DFT results

Q: What does r2SCAN give for Ga migration by the interstitial mechanism in 4H-SiC (P63mc) (path: the lowest for long-range travel within one plane, charge +3) (remark: a rival form or path lies close; not checked against measurements)?
A: The migration volume (positive if pressure raises the barrier) is 1.7 Å³, the slope of the migration barrier with tensile biaxial strain in the (001) plane is 74 meV/%, the slope of the migration barrier with tensile strain under uniaxial stress along [100] (minimum over orientations) is 0 meV/% and the slope of the migration barrier with tensile strain under uniaxial stress along [100] (maximum over orientations) is 60 meV/%.